Calculated properties

We ran PBEsol on r²SCAN geometries on amorphous TaB2 with one Ta atom replaced by Be (averaged over sites) (remark: not checked against measurements; a learned potential made the glass) and found that its ΔE_sub, reference: bulk Be, bulk Ta is 1.99 eV.

When Sn in place of one Si atom 2.6 Å below the Si/Ti-terminated Ti5Si3(0001) surface is calculated with rev-vdW-DF2 (remark: this method missed its lab check on pure metals), the impurity formation energy E_form for Sn in place of Si, relative to the elemental solids α-Sn and Si is 1.42 eV and the solute segregation energy (zero at the corresponding site 5.1 Å deep, negative where this site is more stable) is -0.04 eV.